According to r2SCAN+D3(BJ), Si4 Y3 Zn2 (C2/m) has a volume per atom of 18.8 Å³ per atom.

According to DFT-r2SCAN, a neutral vacancy on the Ti sublattice (16-fold site) in Al7 Ti6 (R-3m) (52-atom supercell, Ti-rich conditions) has a defect formation energy of 2.78 eV.

At the DFT-PBEsol level, Sc3 Si1 Zr5 (Fmm2) shows a volume per atom of 21.0 Å³ per atom.

According to DFT-HSE06, the (10-10) face of Al3 Pt1 Ti2 (P63/mmc) (8.9 Å thick) has a calculated bandgap of 0.00 eV.

According to DFT-PBEsol, the (1 1 0) face of Co3 Ir4 Ru1 (P4/mmm) (3.7 Å thick) has a γ_surf of 3.26 J/m2.

At the MACE-MPA-0 (machine-learned potential) level, Cu2SiGeO6 (Pmm2) (remark: doubtful: it includes the strain energy of another functional's geometry) shows a mixing enthalpy with respect to Pmma CuSiO3 and Pmma CuGeO3 of 2.865 meV atom⁻¹.

According to DFT-PBEsol, In2GaSb3 (Imm2) has a Debye temperature ΘD from the average sound velocity of 210.5 K.

At the DFT (LDA) level, the (1 0 0) face of Al1 Cu1 Pt2 (I4/mmm) (9.9 Å thick) shows a WF of 5.23 eV.

According to r2SCAN+SOC, neutral antisite S on the Se sublattice (site 3 of 4) in a sheet of Ge1 S4 Se4 Sn3 (36-atom cell, μi = μi(pure element)) (remark: doubtful: it includes the strain energy of another functional's geometry) has a defect formation energy of -0.18 eV.

According to DFT-r2SCAN, the (0 1 0) face of Ag4 Se4 Si1 (Cm) (13.2 Å thick) has an ionization energy of 5.64 eV.

According to DFT-PBEsol, Cl1 I7 Rb4 (Amm2) (remark: doubtful: the cell and its end members may not have kept one structure) has a mixing enthalpy with respect to I4/mmm RbCl2 and I4/mmm RbI2 of 16.98 meV atom⁻¹.

According to DFT (LDA), a neutral O interstitial defect in Cu1 Sc4 Zr1 (P4/mmm) (24-atom host supercell) has an electronic DOS in a window of about ±0.4 eV centered on the Fermi energy of 1.285 states/eV per atom.

At the BEEF-vdW level, the (1 0 0) face of Mo8 V3 (C2/m) (14.1 Å thick) (remark: doubtful: it includes the strain energy of another functional's geometry) shows a γ_surf of 3.15 J/m2.

At the DFT (LDA) level, S1 Te5 (P1) (remark: doubtful: the cell and its end members may not have kept one structure) shows an alloy formation energy referenced to the P3221 phases of sulfur and tellurium of 38.41 meV atom⁻¹.

At the PET-OMat-S (machine-learned potential) level, Si substituting for Al in In4AlP4As (I-4m2) (1 in 5) shows an energy of substitution of 1.30 eV.

According to AM05, Sb incorporated on the Ru sublattice in CsCl-type RuSi (Pm-3m) (substituted fraction x = 1/16) (remark: doubtful: it includes the strain energy of another functional's geometry) has an energy of substitution of 6.30 eV.

At the PBEsol+DMFT level, C4 Cr6 Hf1 N4 Ti1 (P-1) shows a calculated bandgap of 0.00 eV.

At the DFT-PBEsol level, a neutral B interstitial defect in Al3 Zn2 (P-3m1) (35-atom host supercell) shows an electronic DOS in a window of about ±0.4 eV centered on the Fermi energy of 0.330 states/eV per atom.

According to DFT-HSE06, BiCuO2 (C2/m) has a volume per atom of 17.2 Å³ per atom.

According to DFT (LDA), Ba1 Cl1 N3 (P21/m) has a CBM effective mass of 0.97 m0.

According to HSEsol, Cd incorporated on the In sublattice in In1 Pd2 Yb2 (P4/mbm) (substituted fraction x = 1/6) (remark: doubtful) has an electronic DOS in a window of about ±0.4 eV centered on the Fermi energy of 0.378 states/eV per atom.

At the WC level, S1 Te1 Y2 (P63/mmc) shows an electronic DOS in a window of about ±0.4 eV centered on the Fermi energy of 0.335 states/eV per atom.

According to DFT-HSE06, S incorporated on the As sublattice (site 3 of 3) in Al1 As6 In6 P1 (Imm2) (substituted fraction x = 1/12) (remark: doubtful: it includes the strain energy of another functional's geometry) has an energy of substitution of 0.43 eV.

According to DFT-HSE06, O incorporated on the F sublattice (site 2 of 6) in Ag3 F12 Sb1 (P-1) (substituted fraction x = 1/24) has a calculated largest gap near EF of 1.635 eV, a calculated energy gap between occupied and unoccupied states of 1.635 eV, a cell spin magnetic moment of 1 Bohr magnetons and a maximum spin magnetic moment on a single atom of 1.032 Bohr magnetons.